| crystal | case | method | remark | result |
|---|---|---|---|---|
| an extra Ir atom in amorphous sp²-bonded BN | charge +2, Fermi level at mid-gap, mean over cells' lowest sites | HSE06 on r2SCAN geometries | not checked against measurements; the glass is a bond-switching model; the glass settled further in some cells; an electronic state is unsure | E_sol vs. isolated Ir atom -2.77 eV |
| an extra Zr atom in hydrogenated amorphous silicon carbonitride (SiCN:H) with 39% H | charge 0, mean over cells' lowest sites | r2SCAN+rVV10 on r2SCAN geometries | not checked against measurements; the glass is a bond-switching model | formation energy in the Zr-rich limit (bulk Zr reference) -0.03 eV; E_sol vs. isolated Zr atom -5.99 eV |